First-principles data

According to HSE06, AlInS3 (space group Cc) has a lowest zone-center optical phonon frequency (negative if imaginary) of 59.85 cm⁻¹. At the HSE06 level, AuRhS2 (space group R-3m) shows a lowest zone-center optical phonon frequency (negative if imaginary) of 86.44 cm⁻¹. At the r2SCAN level, Lu2O2Te (space group P-3m1) shows a lowest zone-center optical phonon frequency (negative if imaginary) of 99.25 cm⁻¹. According to PBEsol, wurtzite zinc selenide has a lowest zone-center optical phonon frequency (negative if imaginary) of 55.36 cm⁻¹.